Q: What does r2SCAN-D4/SMD//B3LYP-D4 give for Hf–O bond cleavage in Hf(OH)3-OHf(OH)3 (a cluster model of HfO2) by H2PO4⁻ in aqueous solution (3 further explicit waters, etchant at 1 mol/L, a path on which the metal first binds the new group) (remark: this method missed its lab check; in ωB97M-V/SMD it lies below a neighboring minimum, so is no barrier from that side; includes the metal's uptake of water; the metal may hold too few waters; forms with a further bridge, which can be much lower, were left out)?
A: The G(TS1) − G(separated reactants) for Hf–O formation at 25 °C is -68.3 kJ/mol and the relative Gibbs energy of TS2 (hydrogen transfer, 25 °C, separated reactants as zero) is -85.8 kJ/mol.

Task: estimate the scalar-relativistic r2SCAN result for a pair of neutral Rh and Ir atoms in vacuum (lowest electronic state found, positive if the Ir end is positive).
Answer: electric dipole moment at an internuclear distance of 0.9 Å -1.05 D, electric dipole moment at an internuclear distance of 1 Å -1.09 D, electric dipole moment at an internuclear distance of 1.1 Å -0.58 D, electric dipole moment at an internuclear distance of 1.2 Å -0.26 D, electric dipole moment at an internuclear distance of 1.3 Å 2.09 D and electric dipole moment at an internuclear distance of 1.4 Å 2.17 D

Q: What does rev-vdW-DF2 give for cyclo[C(CH2)CCCHCH] adsorbed on Sc/Si-terminated ScSi(010) (axes c < a < b)?
A: The nearest-neighbour C_ads–Sc_surf distance is 2.32 Å, the nearest-neighbour C_ads–Si_surf distance is 1.94 Å and the r_max(C–C), adsorbate-internal bonds is 1.47 Å.

Q: What does a mean-field microkinetic model on optB88-vdW//rev-vdW-DF2 (worse than guessing on published processes) give for thermal ALD of MoSi2 on Si-terminated tetragonal MoSi2(112) from MoBr4, then Si3H8 (doses: 10 Pa for 2 s then 100 Pa for 10 s, with 5 s purges) (remark: this model missed its lab check; growth from the precursor alone may be false; some by-products' volatility is assumed; saturation is unsure, as dense layers rebuild the surface; a dose's limit may be the assumed depth at some temperatures)?
A: The lower bound of the atomic layer deposition temperature window, scanned over 50–400 °C is 250 °C and the upper bound of the ALD temperature window, 50–400 °C scan is 400 °C.